First-principles data

With GGA-PBE, we obtain for the ordered PtGe0.5Si0.5(010) surface [P21/m, No. 11] (7.4 Å thick) a mean distance to the nearest neighbour of 2.416 Å, a distance between the film's outermost nuclei of 5.967 Å and a shortest distance between two atoms of 2.366 Å.
Calculations on the GST(010) surface [Cm, No. 8] (9.0 Å thick) with r²SCAN yield a mean distance to the nearest neighbour of 2.780 Å, a distance between the film's outermost nuclei of 6.509 Å and a shortest distance between two atoms of 2.665 Å.
Calculations on V_{Cs}⁰ in α-cesium chloride [Pm-3m, No. 221] (Cl-rich case, periodic cell with 32 atoms) with MACE-MPA-0 (machine-learned potential) yield a formation energy of -0.79 eV.
With GGA-PBEsol, we obtain for the ordered ZnS0.75Te0.25(11-20) surface [P3m1, No. 156] (3.9 Å thick) an electron affinity of 3.03 eV.
Calculations on Zr substituting for La in rock-salt LaAs [Fm-3m] (1 in 27) with r²SCAN yield a density of states within about 0.4 eV of the Fermi level of 0.098 states/eV per atom.
With DFT-LDA, we obtain for ordered TiSe0.5S0.5 [Pmm2, No. 25] (+1.2% biaxial strain in the (010) plane ({11-20} of the parent hexagonal lattice)) a lattice constant a of 3.236 Å, a lattice constant b of 3.284 Å and a lattice constant c of 5.748 Å.
With r2SCAN0, we obtain for Se_{Cl} in cesium hexachloroplatinate [Fm-3m, No. 225] (1 of 24 replaced) a calculated gap between filled and empty levels of 2.660 eV, a net spin moment of the cell of 1 μB and a largest spin moment on one atom of 0.561 μB.
Calculations on Janus PtSSe with LDA (VWN) (remark: doubtful) yield a density of states within about 0.2 eV of the Fermi level of 0.169 states/eV per atom.